Crystal, Symmetry, Case, Theory, Result
Bi2ScO4Cl, P4/mmm, -, r2SCAN+rVV10, net spin moment 0.00 μ_B/atom
Na5LiSi2O7, P-1, -, r2SCAN, volume 11.9 Å³/atom
AlTaO4, I41md, -, r2SCAN, bulk modulus B 238 GPa
rutile-type PdF2, -, bands: r2scan, r2SCAN, frontier d-band width W 3.33 eV; maximum hopping amplitude t_max of the frontier d bands 0.321 eV; spread in frontier d-orbital energies εd 1.74 eV
Na2SnS3, Cc, -, r2SCAN, ΔEf -0.97 eV per atom
Cs5BaAs2I, Cccm, -, PBE, net spin moment 0.00 μ_B/atom
Nd2NiRuO6, P21/c, -, r2SCAN+U, ρ_calc 7.50 g/cm³; decomposition energy ΔEd (compound minus competing phases) -8 meV per atom
Li3Ti4C, R-3m, -, PBEsol, volume 16.4 Å³/atom
RbAgO2, Cmcm, -, r2SCAN+rVV10, volume 20.2 Å³/atom
CdGa2Te4, I-42m, -, HSEsol, ΔEf -0.45 eV per atom
YbCN2, R-3m, -, r2SCAN+rVV10, net spin moment 0.00 μ_B/atom
Pb2GaSbO6, Fm-3m, -, r2SCAN, ρ_calc 9.36 g/cm³; decomposition energy ΔEd (compound minus competing phases) 87 meV per atom; cohesive energy 4.34 eV per atom